hybrid DFT (HSE06) predicts that a substitutional Zn dopant neighboring interstitial Cu (Zn_Si–Cu_i) in diamond cubic Si [#227] (charge +1, spin 1, about C3v symmetry, nucleus: Zn with 4 Si at 2.27 to 2.56 Å and 1 Cu at 2.34 Å, part of the defect, 2.55 Å from the atom with the most spin) (remark: the ground state is unsure; probably depends on the cell's size; rough, as it's sensitive to the k-mesh; the isotropic part lacks core polarization) has a principal ⁶⁷Zn hyperfine value (smallest in size) of -4.68 MHz, a principal ⁶⁷Zn hyperfine value (middle in size) of -4.68 MHz and a principal ⁶⁷Zn hyperfine value (largest in size) of -15.6 MHz.

hybrid DFT (HSE06) gives interstitial N (N_i) in wurtzite ZnO (charge +1, spin 1, about Cs symmetry, nucleus: Zn with 4 O at 1.91 to 2.11 Å, 2.81 Å from the atom with the most spin) (remark: the isotropic part lacks core polarization) a principal ⁶⁷Zn hyperfine value (smallest in size) of 1.64 MHz, a principal ⁶⁷Zn hyperfine value (middle in size) of 1.88 MHz and a principal ⁶⁷Zn hyperfine value (largest in size) of 4.90 MHz.